{"formula": "anatase TiO2", "sg": "I41/amd", "case": "Sc on Ti's site, net spin 1 μB at charge 0 and 0 μB at charge -1", "xc": "HISS", "remark": "the same atoms are lower as another defect; the carrier changes its orbital on the way; the host also self-traps holes; from an extrapolated curve; such barriers missed their lab check, and real ones can be far lower", "classical hole trapping barrier from configuration-coordinate potential energy curves, defect charge -1 before capture [eV]": 0.01}
{"formula": "ordered inverse spinel zinc orthostannate", "sg": "No. 91", "case": "Se_O, on the 8d site with 3 Zn + 1 Sn neighbours at a mean 2.04 Å", "xc": "DD-RSH-CAM", "d_min(Se–O), q = +4 [Å]": 1.77, "off-centre displacement of the Se atom at charge +4 [Å]": 1.72, "d_min(Se–O), q = +2 [Å]": 1.85, "off-centre displacement of the Se atom at charge +2 [Å]": 0.66, "d_min(Se–Zn), q = 0 [Å]": 2.34, "off-centre displacement of the Se atom at charge 0 [Å]": 0.35}
{"formula": "IGZO (InGaZnO4)", "sg": "No. 10", "case": "Vac_In-N_O associate, Ga and Zn ordered in rows, charge +1, spin 1/2, on the In site with 6 O at a mean 2.19 Å and the O site with 1 Ga and 3 In at a mean 2.15 Å, about C1 symmetry, nucleus: In with 6 O at 2.13 to 2.42 Å, 2.84 Å from the atom with the most spin", "xc": "PBEsol on HSE06 geometries", "remark": "the isotropic part lacks core polarization", "¹¹⁵In isotropic hyperfine constant [MHz]": 55.3, "anisotropic ¹¹⁵In hyperfine interaction constant b (A∥ = a + 2b) [MHz]": 2.52}
{"formula": "the aqueous equilibrium [Cd(H3SiO4)(H2O)5]⁺ ⇌ [Cd(H3SiO4)(OH)(H2O)4] + H⁺", "case": "ligand, in any protonation state: silicate", "xc": "DLPNO-CCSD(T)/CBS//B3LYP-D4 plus ωB97M-V/SMD solvation with no outer waters and a literature proton hydration energy", "remark": "the same calculation in ωB97M-V/SMD missed its lab check; the method's mean absolute error on like measurements is 4.4 log units", "acid dissociation exponent at 25 °C": 12.7}
{"formula": "titanium trialuminide (TiAl3)", "sg": "No. 139", "case": "Cr_Al, the lowest of the inequivalent sites", "xc": "PBEsol on r²SCAN geometries", "remark": "not checked against measurements", "defect formation energy of dissolved Cr, chemical potentials fixed by bulk Cr and bulk Al [eV]": 1.63}
{"formula": "the product complex of the gas-phase ligand exchange Ir(hfac)(CO)2 + Al(CH3)3 → Ir(CH3)(CO)2 + Al(hfac)(CH3)2", "case": "singlet; hfac: hexafluoroacetylacetonate", "xc": "ωB97X-D3(BJ)", "r_Al–O (bond formed during the reaction) [Å]": 1.87, "Mayer bond order of the Al–O bond formed in the reaction": 1.33}
{"formula": "a-InGaZnO (In:Ga:Zn = 2:3:1)", "case": "O atom (bonded to 2 In and 1 Ga; 2.85 Å from the defect) at interstitial H (charge -1; as H on metal; nearest metals Ga at 1.7 Å, Zn at 1.7 Å, Ga at 2.5 Å, In at 3.5 Å and In at 3.6 Å)", "xc": "HSE06 on r²SCAN geometries", "remark": "such values missed their lab check; a learned potential made the glass; usually not the lowest form at this charge; includes a lasting rearrangement of the glass", "¹⁷O quadrupole coupling constant (C_Q) [MHz]": 5.52}
{"formula": "amorphous In-Zn oxide (In:Zn = 2:1)", "case": "O atom (bonded to 3 In and 1 Zn; 2.87 Å from the defect) at an O vacancy (charge +2; the missing O was bonded to 4 In; nearest metals In at 2.3 Å, In at 2.4 Å, In at 2.5 Å, In at 2.8 Å and Zn at 3.4 Å)", "xc": "LAK on r²SCAN geometries", "remark": "such values missed their lab check; a learned potential made the glass", "¹⁷O quadrupole coupling constant (C_Q) [MHz]": -3.36}
{"formula": "the gas-phase oxidative addition PtCl2(CO)2 + SiHCl3 → PtH(SiCl3)Cl2(CO)2", "xc": "transition-state theory with Eckart tunneling on CCSD(T)//ωB97X-D3(BJ)", "remark": "the same calculation in ωB97M-V missed its lab check on rates; may be far slower at low pressure; its basis overbinds saddles with such heavy atoms, so the barrier is probably too low", "log10(k_∞/cm³ molecule⁻¹ s⁻¹) at 100 °C": -30.1, "log10(k_∞/cm³ molecule⁻¹ s⁻¹) at 200 °C": -26.9, "log10(k_∞/cm³ molecule⁻¹ s⁻¹) at 300 °C": -24.7, "log10(k_∞/cm³ molecule⁻¹ s⁻¹) at 400 °C": -23.3}
{"formula": "amorphous SiO2 with 4.1 F per nm²", "case": "etch step (*O)2SiF2 + COF2(g) → (*O)SiF3 + *OCOF (COF2 breaking the Si-O back bond; once the site has reacted with 1 HF), at the Si that starts bonded to F at 1.56, F at 1.57, O at 1.60 and O at 1.60 Å, whose 1.60 Å bond breaks, 1.45 nm² cell", "xc": "RPBE//r²SCAN+rVV10", "remark": "r2SCAN+rVV10 missed its lab check on barriers; one patch of a glass that a learned potential made; one site of one small amorphous model; the surface is metastable, as it has a lower form", "activation energy E_a with respect to the adsorbed reactant state [eV]": 2.14, "relative TS energy (separated reactants = 0) [eV]": 2.39, "reverse activation energy [eV]": 2.15, "effective activation energy E_a,eff (greatest rise from any state to any later state) [eV]": 2.39}
{"formula": "interstitial O near the interface of amorphous ZrO2 on amorphous Al2O3", "case": "1.2 Å into the amorphous Al2O3 from interface 2, bonded to 1 Al + 1 O + 1 Zr at charge 0, bonded to 2 Al + 1 Zr at charge -2", "xc": "DFT-HSE06", "remark": "one site in one model; the defect moves or rebonds away from this site; not converged with the cell's size; its depth differs with its charge; this method missed its lab check", "(0/-2) charge transition level above the VBM of amorphous ZrO2 [eV]": 2.16, "E_c − E(0/-2), amorphous ZrO2 [eV]": 2.90, "(0/-2) charge transition level above the VBM of amorphous Al2O3 [eV]": 1.81, "E_c − E(0/-2), amorphous Al2O3 [eV]": 3.63}
{"formula": "disilicon dinitride oxide (Si2N2O)", "case": "PKA on the N sublattice, sinoite structure, axes c < b < a, bonded to 3 Si, 200-atom cell at 0 K, kicked about 3° off [010], 26° from pointing at a bonded neighbour, on a line that passes 0.6 Å from the N atom 2.8 Å ahead", "xc": "r²SCAN molecular dynamics", "remark": "this method missed its lab check in oxides; an atom ends near the limit at which its site counts as vacant", "displacement threshold T_d for generating any Frenkel pair [eV]": 26.0}
{"formula": "intermediate in the aqueous cleavage of the Si-Br bond of Si(SiH3)3-Br (a cluster model of silicon after a halogen's etch) by acid hydrolysis with H3O⁺", "case": "1 further explicit water, etchant at 1 mol/L, associative path; at this point: adduct", "xc": "B3LYP-D4/C-PCM", "silicon–bromine separation along the bond to the leaving group [Å]": 2.696, "silicon–oxygen distance in the new bond [Å]": 2.055, "angle subtended at the central atom by the added group and the leaving group [deg]": 178}
{"formula": "wurtzite aluminum nitride", "case": "Au_i, charge +1, no free-carrier scattering, averaged over directions", "xc": "HSE06 (partly with r²SCAN force constants) + T-matrix and Boltzmann transport", "remark": "the same calculation in r2SCAN missed its lab check on dopants that give free carriers; the defect's scattering is probably a little low; rough, as it's largely extrapolated to long waves; rough, as an atom is too loosely held to be harmonic", "300 K lattice thermal conductivity at a defect density of 1E21 cm-3 [W m⁻¹ K⁻¹]": 17.9}
{"formula": "rearranged form of hydroxylated hexagonal La2O3(0001), with OH", "case": "recoil ejection of OH from the surface, kick along the outward normal to the group OH as a whole, which has 2 O-La bonds to the surface and whose O lies 0.76 Å below the highest atom, 1.20 nm² cell at 0 K, one trajectory after a recoil of 6.239 eV", "xc": "r²SCAN molecular dynamics", "maximum pull-back force F_max(OH) [eV/Å]": 1.77, "outward normal displacement Δz of OH at the force maximum [Å]": 0.89, "ejection angle from the surface normal as the OH clears the surface [deg]": 11, "parallel kinetic energy E_∥ of OH on clearing the surface [eV]": 0.07, "E_kin (rot. + vib.) of the outgoing OH as it escapes the surface [eV]": 0.00, "E_kin of the slab at the instant the ejected OH clears the surface [eV]": 0.21}
{"formula": "H3PO4-assisted hydrolysis of the Si-O bond of SiH3-OH in aqueous solution", "case": "3 further explicit waters, etchant at 1 mol/L, associative path", "xc": "B3LYP-D4/C-PCM", "remark": "this method missed its lab check", "free energy difference at 25 °C between the two points that fix the ωB97M-V barrier (upper minus lower) [kJ mol⁻¹]": 56.7}
{"formula": "sodium chloride (NaCl)", "sg": "No. 225", "case": "in shear on (110) along [1-10], other stresses relaxed", "xc": "HSE06 on r²SCAN geometries", "remark": "past the first instability in r2SCAN; on a coarse k-mesh that may miss the band edges", "band-gap energy at the highest point of the r2SCAN stress–strain curve [eV]": 6.22}
{"formula": "a-HfF4", "case": "reaction Hf(Me2amd)2* + F* + H(Me2amd)(g) → Hf(Me2amd)3* + HF(g) (Me2amd = N,N'-dimethylacetamidinate) at a top Hf atom (originally bonded to 6 F), 1.39 nm² cell", "xc": "HSE06-D3(BJ)//r²SCAN+rVV10", "remark": "not checked against measurements; a state may be metastable; one site of one small amorphous model", "ligand uptake energy (negative = exothermic) [eV]": 0.92}
{"formula": "monoclinic HfO2(001) hydroxylated to 7.6 bridging OH/nm²", "case": "reaction O-AlMe(OiPr)* + H2O → O-Al(OH)(OiPr)* + CH4 (co-reactant's ligand exchange; following O-H* + AlMe2(OiPr) → O-AlMe(OiPr)* + CH4; the grafted Al is bonded to two O and one OH of the surface), 1.06 nm² cell", "xc": "r²SCAN+rVV10", "shift in the cell's dipole toward the vacuum after the step and purge of any gaseous product, referenced to the pre-step surface [e Å]": 0.04}
{"formula": "zinc-blende SiGe", "case": "Y_Si, an ordered alloy, charge 0, spin 1/2, about Cs symmetry, nucleus: Si with 4 Ge at 2.39 to 2.42 Å and 1 Y at 3.33 Å, 2.39 Å from the atom with the most spin", "xc": "DFT-HSE06", "remark": "sensitive to the k-mesh; the isotropic part lacks core polarization", "A_iso(²⁹Si) [MHz]": -11.7, "²⁹Si anisotropic HFCC A_aniso (A∥ = A_iso + 2A_aniso) [MHz]": -2.07}
{"formula": "(0001) face of beta-Si3N4 carrying 6.0 NH2 sites and 6.0 NH sites per nm²", "case": "band of the antisymmetric N-H stretch of NH2 bonded to Si (one mode per cell) at the reacting site after the step N-H* + Hf(NMe2)4 → N-Hf(NMe2)3* + HNMe2, 1.5 nm² cell", "xc": "r²SCAN+rVV10", "remark": "the product may have lower forms", "average bond length for the stretching mode [Å]": 1.013, "longitudinal Cartesian force constant between the bonded atoms [eV/Å²]": 41.3}
{"formula": "hydrogen interstitial close to the amorphous La2O3/amorphous SiO2 interface", "case": "5.5 Å into the amorphous La2O3 from interface 1, bonded to 1 La + 1 O at charge +2, bonded to 4 La at charge -1", "xc": "DFT-HSE06", "remark": "one site in one model; its depth differs with its charge", "net spin moment of the cell at charge -1 [μ_B]": 0.00, "H–La bond length, the shortest bond of the H atom, in charge state -1 [Å]": 2.425, "IAO partial charge on H (charge state -1) [e]": -0.29}
{"formula": "vertically stacked bilayer of PtSSe over ZrS2 (PtSSe ordered S-Pt-Se from below) in AbC CbA stacking", "case": "sites lettered from the bottom, anions in capitals, strained to a common lattice", "xc": "optB86b-vdW", "remark": "not checked against measurements; sensitive to the choice of valence shells", "ΔE vs. AbC AcB stacking [meV per unit cell]": 81.14, "interlayer spacing d (between the facing atomic planes) [Å]": 3.490}
{"formula": "W(110)/a-SiO2/W(110) (+1.8 O/nm²)", "case": "W atom (bonded to 1 O at 2.16 Å, 1 Si at 2.61 Å and 8 W at 2.65 to 3.25 Å; 2.0 Å from the defect's centre; in the electrode's outer plane) at an O vacancy (1.7 Å into the amorphous SiO2 from the electrode's outer plane) in a stack", "xc": "LAK ΔSCF on r²SCAN geometries", "remark": "atoms' shifts narrowly missed their lab check; one small model of the interface; the stack has a lower, rebuilt form", "defect-induced shift in the W 4f binding energy of the same atom [eV]": -0.28}
{"formula": "hydroxylated w-ZnO(0001) with a bridging OH coverage of 5.6 nm⁻²", "case": "C atom (in C4H12GaN2; bonded to 3 H and N; C-N 1.47 Å; one of 2 alike) of the adsorbed product of the step O-H* + Ga(NMe2)3 → O-Ga(NMe2)2* + HNMe2, coverage 0.92 per nm²", "xc": "HSE06 ΔSCF on r²SCAN+rVV10 geometries", "remark": "its lab check passed, but had no case like this; the slab has an unscreened polarization field; the slab's own field lowers the top's lines by roughly 0.2 eV against the substrate's; the product may have lower forms", "C 1s BE (vs. E_vac of the adsorbate-free surface, one-point calibration to experiment) [eV]": 288.81}
{"formula": "short-circuited metal-ferroelectric-metal capacitor with (001)-oriented Pca21 ZrO2 and WSi2(110) electrodes", "case": "8 cation planes thick, tetragonal WSi2 strained to fit the film, abrupt single-domain model, polarization counted from cubic fluorite", "xc": "LDA on r²SCAN+rVV10 geometries", "remark": "not checked against measurements; the electrode is strained by up to 7.2%", "out-of-plane electric field E_film (negative if opposed to the polarization P) [MV/cm]": 5.7}
{"formula": "SiCl4 adsorbed on Si-terminated MnP-type RhSi(011) (axes b < a < c) precovered with 3.8 PF3 per nm²", "case": "1.58 nm² cell", "xc": "rev-vdW-DF2", "net atoms-in-molecules (AIM) charge of the adsorbate [e]": 0.02, "change in work function due to adsorption [eV]": -0.10, "highest harmonic vibrational frequency of the adsorbate [cm⁻¹]": 592}
{"formula": "the gas-phase ligand exchange MnCp2 + AlH3 → MnHCp + AlH2Cp", "xc": "ωB97X-D3(BJ)", "remark": "a ground state's spin is unsure", "internuclear separation of the reacting Mn–C bond in the first reactant [Å]": 2.39, "Mayer bond index for the Mn-C bond that reacts in the first reactant": 1.41, "Hirshfeld partial charge on the Mn atom of the first reactant [e]": 0.37}
{"formula": "MgCl2 bulk", "sg": "R-3m", "case": "etch reaction MgCl2(s) + 2 Htfac(g) → Mg(tfac)2(g) + 2 HCl(g) (tfac = trifluoroacetylacetonate)", "xc": "r²SCAN+rVV10", "overall ΔE per removed atom [eV]": 1.43}
{"formula": "oxidative addition CoCl2(g) + CH3OH(g) → CoH(CH3O)Cl2(g)", "xc": "transition-state theory with Eckart tunneling on PW6B95-D3(BJ)//ωB97X-D3(BJ)", "remark": "the same calculation in ωB97M-V missed its lab check on rates; needs a change of spin, so may be far slower; may be far slower at low pressure; a path in another spin may be far faster", "log10 k_∞ (cm³ molec⁻¹ s⁻¹, doublet PES, T = 100 °C)": -48.8, "log10 k_∞ (cm³ molec⁻¹ s⁻¹, doublet PES, T = 200 °C)": -41.3, "log10 k_∞ (cm³ molec⁻¹ s⁻¹, doublet PES, T = 300 °C)": -36.4, "log10 k_∞ (cm³ molec⁻¹ s⁻¹, doublet PES, T = 400 °C)": -32.8}
{"formula": "Sc-doped InP (F-43m, 6.25% of In sites substituted, 1.2×10²¹ cm⁻³)", "case": "periodic array of neutral dopants, at the undoped r2SCAN+rVV10 lattice, no spin-orbit coupling", "xc": "DFT-r2SCAN", "remark": "not checked against measurements", "number of free charge carriers in the host bands per impurity atom": 0.00}
{"formula": "silicon (Si)", "sg": "No. 227", "case": "Si-site Ta impurity at the 90-degree Shockley partial dislocation, Burgers vector 1/6⟨112⟩, line along ⟨110⟩, glide plane (111), core structure: glide set, with the double-period reconstruction, one defect per 15.4 Å of line", "xc": "DFT-r2SCAN", "remark": "this method missed its lab check", "dislocation binding energy for a Fermi level 0.07 eV above the valence band maximum, positive if attractive [eV]": 1.33, "dislocation binding energy for a Fermi level 0.59 eV above the valence band maximum, positive if attractive [eV]": 1.36}